{"formula": "gas-phase dissociative electron attachment e⁻ + InMe2(NCO) → InMe2 + NCO⁻", "xc": "ωB97M-V//ωB97X-D3(BJ)", "remark": "not checked against measurements", "Eth (thermochemical, 0 K) [eV]": 0.70}
{"formula": "amorphous In-Ga oxide (In:Ga = 1:5)", "case": "Ga atom (bonded to 4 O; 3.00 Å from the defect) at an O vacancy holding one H (charge -1; as H on metal; the missing O was bonded to 3 Ga; nearest metals Ga at 1.6 Å, In at 1.8 Å, Ga at 2.1 Å, Ga at 3.1 Å and Ga at 3.4 Å)", "xc": "LAK on r²SCAN geometries", "remark": "such values missed their lab check; a learned potential made the glass; metals trap two of the electrons, and in HSE06 such forms are almost never as stable as charge +1", "⁷¹Ga quadrupole coupling constant (C_Q) [MHz]": -19.6}
{"formula": "cleavage of the TaCl2–I bond in gas-phase TaCl2I", "xc": "r²SCAN-D4//ωB97X-D3(BJ)", "remark": "not checked against measurements; a ground state's spin is unsure", "bond dissociation energy (BDE) at 0 K [eV]": 3.38}
{"formula": "interstitial F in non-crystalline In2O3", "case": "site occupied as fluoride at defect charge -1, F shared by two In cations 2.21 and 2.34 Å away, electron chemical potential at the CBM, ½F2 reference state", "xc": "HISS", "remark": "a learned potential made the glass; not checked against measurements; one site in one model", "charged-state formation energy (q = -1) [eV]": -3.36}
{"formula": "TiCl4 on 2×1-reconstructed Si0.5Ge0.5(100) with both atoms of each dimer capped by one Cl", "case": "undissociated, 0.82 molecules/nm²", "xc": "RPA+rSE@PBEsol//r²SCAN+rVV10", "remark": "not checked against measurements; one random arrangement of the alloy", "electronic adsorption energy ΔE_ads, exothermic negative [eV]": -0.34}
{"formula": "diffusion of an interstitial Al atom along the Σ5[001](210) symmetric tilt GB in NiAl (CsCl structure)", "xc": "RPBE", "remark": "not checked against measurements; the defect's lowest form includes an antisite, and might come apart", "segregation energy relative to the same defect in bulk NiAl (negative = favourable) [eV]": -3.56}
{"formula": "RhH(CO)4(a) → RhH(CO)3(a) + CO(a) on the rhodium (111) surface", "xc": "rev-vdW-DF2", "remark": "this method missed its lab check; the barrier may be far too high, as the path may not begin at the reactant's lowest pose; it probably has a faster way to split", "energy of the activated complex relative to the reactant in the gas phase [eV]": -3.44}
{"formula": "TaCl5 adsorbed on Si(100)-(2×1), with one OH and one H on each dimer, and every OH on the same side of the row", "case": "coverage 0.85 per nm², intact", "xc": "RPBE-D3//r²SCAN+rVV10", "remark": "not checked against measurements", "electronic adsorption energy ΔE_ads, exothermic negative [eV]": -1.20}
{"formula": "amorphous Al2O3 with 7.2 OH groups/nm²", "case": "surface O atom (bonded to H and Al, and to Si of the adsorbate; 0.5 Å below the adsorbate-free surface's top heavy atom) beside intact adsorbed SiI4, surface concentration Γ = 0.90 nm⁻²", "xc": "PBEsol ΔSCF on r²SCAN+rVV10 geometries", "remark": "its lab check passed, but had no case like this; one small patch, and a learned potential made the glass; the surface is metastable, as it has a lower form; at best metastable, as a reacted form is lower", "BE(O 1s) relative to E_vac of the surface prior to adsorption (single-line experimental calibration) [eV]": 537.20, "ΔEB(O 1s) relative to the substrate line [eV]": 1.15}
{"formula": "InGaZnO4", "sg": "P2/m", "case": "technetium-for-gallium substitution, no cation disorder, net spin moment per supercell 2 μB in charge state +2 and 3 μB in charge state +1", "xc": "HSE06", "remark": "such barriers missed their lab check, and real ones can be far lower", "classical hole capture barrier at charge +1 from the configuration coordinate diagram [eV]": 0.12}
{"formula": "amorphous Si3N4 with NH2 and NH surface densities of 4.3 and 4.3 nm⁻²", "case": "etch step (*N)2SiF2 + H2O(g) → (*N)SiF2(OH) + *NH (H2O breaking the Si-N back bond; once the site has reacted with 1 HF), site: Si, initial bonds: F 1.59 Å, F 1.61 Å, N 1.73 Å, N 1.75 Å, bond broken: 1.73 Å, cell area: 1.16 nm²", "xc": "r²SCAN+rVV10", "remark": "this method missed its lab check on barriers; its edge-sharing tetrahedra may be unusually reactive; one patch of a glass that a learned potential made; one site of one small amorphous model; the surface is metastable, as it has a lower form", "reaction barrier measured from the adsorbed initial state [eV]": 1.66, "ΔE‡ measured from the separated reactants [eV]": 1.15, "energy barrier for the reverse reaction [eV]": 0.49}
{"formula": "Cl adsorbed on clean Ir(111), coverage 3.9 nm⁻²", "case": "0.76 nm² slab cell", "xc": "rev-vdW-DF2//r²SCAN+rVV10", "remark": "r2SCAN+rVV10 missed its lab check on level shifts", "electron work function [eV]": 5.10, "work function change relative to the unmodified surface [eV]": -0.66}